First-principles data

β-Si3N4 (0001) surface without adsorbates, surface N atom (bonded to 2 Si, and to C of the adsorbate; 0.4 Å below the adsorbate-free surface's top heavy atom) beside intact adsorbed acetylacetone (enol), coverage 0.67 × 10¹⁴ cm⁻²; HSE06 ΔSCF on r2SCAN+rVV10 geometries (remark: its lab check passed, but had no case like this; the surface is metastable, as it has a lower form; at best metastable, as a reacted form is lower); N 1s core-electron binding energy (CEBE) from the adsorbate-free substrate's vacuum level on a scale anchored to one measured line 403.39 eV; N 1s binding energy shift relative to the substrate peak 0.73 eV
low-cristobalite SiO2 (101) facet terminated by single silanols at 4.9/nm², N atom (in C16H42N4Zr; bonded to H, 2 C and Zr; donating an H bond to O) of reacted Zr(NEt2)4 (turned into C16H42N4Zr (with H2 from the slab, on O)), coverage 0.61 × 10¹⁴ cm⁻²; r2SCAN ΔSCF on r2SCAN+rVV10 geometries (remark: its lab check passed, but had no case like this; other products may be lower); N 1s core-electron binding energy (CEBE) from the adsorbate-free substrate's vacuum level on a scale anchored to one measured line 405.08 eV